- W4Ru6NiPt (P1): vdW-DF2 theoretical band gap 0.00 eV
- Ag6Pd7 (R-3m): r²SCAN theoretical band gap 0.00 eV
- S2SeY2(010) surface (Immm), 10.7 Å film: HSEsol theoretical band gap 2.85 eV
- In3Sn (I4/mmm), (100) surface, 9.4 Å film: HISS theoretical band gap 0.00 eV
- Sr2Mg6Zn3 (P-62m): HSE theoretical band gap 0.00 eV
- NbS8W3 (R-3m): rev-vdW-DF2 theoretical band gap 0.00 eV
- Ag2SSrTe (Cmcm): BEEF-vdW theoretical band gap 0.71 eV
- wurtzite aluminum antimonide (P6_3mc): HSE theoretical band gap 1.61 eV; vs expt.: AlSb (phase not stated): band gap 1.6 eV (indirect, conduction minimum at X)
- C2CuNa(110) surface (P4/mmm), 10.5 Å film: r2SCAN+rVV10 theoretical band gap 1.51 eV
- Pd6SnTe2 (I4mm): HSE theoretical band gap 0.00 eV
- Co2GaZn2(100) surface (P4/mbm), 5.9 Å film: HISS theoretical band gap 0.00 eV
- BaHf2O6Pb (Imm2): AM05 theoretical band gap 3.66 eV
- AlRu4Ta2Ti, slab cut parallel to the (110) plane, about 9 Å thick, with Ag for the outermost Al: HISS theoretical band gap 0.00 eV
- Ba4In2O (I41/amd), (001) surface, 22.8 Å film: GGA-PBEsol theoretical band gap 0.00 eV
- Cs2TlMnCl6 (Fm-3m): DFT-LDA theoretical band gap 0.00 eV
- Sn6Te4Se (C2): MS0 theoretical band gap 0.00 eV
- Ag2Ga2Zn3(100) surface (C2/m), 8.6 Å film: HSE theoretical band gap 0.00 eV
- TiPdAl (P63/mmc), (10-10) surface, 15.4 Å film: MS-B86bl theoretical band gap 0.00 eV
- Hf2AlC MAX phase (P63/mmc), (10-10) surface, 11.2 Å film: HSEsol theoretical band gap 0.00 eV
- Au2Zn4Zr3(001) surface (C2/m), 14.0 Å film: HSE theoretical band gap 0.00 eV
- Sn3Ge4C (P3m1), (11-20) surface, 10.1 Å film: HSE theoretical band gap 0.00 eV
- Cu2Nb(11-20) surface (P6/mmm), 10.6 Å film: mBEEF theoretical band gap 0.00 eV
- CdCsKMgSb2 (Pmm2): DSH theoretical band gap 1.14 eV
- silver(II) sulfate (I-4): HSE theoretical band gap 0.00 eV
- Br4HgTl2(100) surface (C2/m), 11.8 Å film: HSEsol theoretical band gap 2.76 eV
- Cd2Cl6Mg (C2/m), two-dimensional (2D) nanosheet, 3 layers: HSE06+D3 theoretical band gap 5.34 eV
- IrAsTe (P213): HSE theoretical band gap 1.53 eV
- AlAu2Cu4GaMg8 (P2/m): r²SCAN theoretical band gap 0.00 eV
- Ca2LaN2 (R-3m): HSE theoretical band gap 0.00 eV
- FeSbSe(010) surface (P2_1/c), 12.1 Å film: HSE theoretical band gap 0.50 eV
- F6GaNiTl (P312): SOGGA theoretical band gap 1.51 eV
- ordered Zr0.8Ti0.2C(110) surface (I4/mmm), 4.6 Å film: HSE theoretical band gap 0.00 eV